compound  space group  method  speed of sound (shear waves, polycrystal) [km/s]  Debye characteristic temperature from elastic data [K]
SrIrRhO₆  P-31m  MACE-MPA-0 (machine-learned potential)  2.170  297.1